a-SiO₂ with an OH site density of 4.1 sites/nm², reaction Ru(acac)2(CO)2 → Ru(acac)2(CO)* + CO (Ru(acac)2(CO)2 = bis(acetylacetonato)dicarbonylruthenium) at a full inhibitor layer of (dimethylamino)trimethylsilane (bound by SiMe3(NMe2) + H* → SiC3H9* + C2H7N; 2.8 per nm²), less one molecule per cell,, in-plane cell area 1.45 nm²; HSE06-D3(BJ)//r2SCAN+rVV10 (remark: not checked against measurements; an unconfirmed saddle; one patch of a glass that a learned potential made; the slab has a lower form); transition-state energy referenced to the reactants at infinite separation 1.18 eV; TS energy on the inhibited surface relative to that on the uninhibited surface, each at its best site 0.65 eV
InGaZnO₄ (amorphous, low density, 5.24 g/cm³), O atom (bonded to 2 In and 1 Zn; 2.53 Å from the defect) at interstitial H (charge -1; as H on metal; nearest metals Zn at 1.6 Å, Zn at 1.7 Å, Ga at 2.7 Å, Zn at 3.1 Å and In at 3.1 Å); HSE06 on r2SCAN geometries (remark: such values missed their lab check; a learned potential made the glass; usually not the lowest form at this charge); ¹⁷O QCC (C_Q) 6.56 MHz
CH₃CHOH adsorbed on the Ru(0001) surface with 1.9 preadsorbed EtCp ligands per nm², slab cell with a surface area of 1.59 nm²; rev-vdW-DF2; nearest-neighbour C_ads–Ru_surf distance 2.14 Å; nearest-neighbour H_ads–Ru_surf distance 1.98 Å; nearest-neighbour O_ads–Ru_surf distance 2.26 Å; maximum C-H bond length within the adsorbate 1.16 Å; C–C bond distance in the adsorbate 1.52 Å; length of the C–O bond in the adsorbed state 1.49 Å
T-phase (P42/nmc) HfO₂ (110) film with 6 layers of metal ions and vacuum on both sides, Miller indices referred to a 3.6 × 3.6 × 5.2 Å cell, 2 HCl adsorbed per 26 Å² surface cell on each side; r2SCAN+rVV10 (remark: not checked against measurements; it may have no barrier to the lower form; only metastable); bond length averaged over cation layer 1 as counted from each of the two surfaces 2.191 Å; bond length averaged over cation layer 2 as counted from each of the two surfaces 2.152 Å; bond length averaged over cation layer 3 as counted from each of the two surfaces 2.141 Å
gas-phase reaction SnH2(NMe2)2 → SnH2(NMe2) + NMe2; a collision-limit estimate on CCSD(T)//PBE0-D3(BJ) (remark: not checked against measurements); log₁₀ of the upper-bound high-pressure-limit rate coefficient in s⁻¹ at 200 °C -7.7; log₁₀ of the upper-bound high-pressure-limit rate coefficient in s⁻¹ at 300 °C -2.9; log₁₀ of the upper-bound high-pressure-limit rate coefficient in s⁻¹ at 400 °C 0.5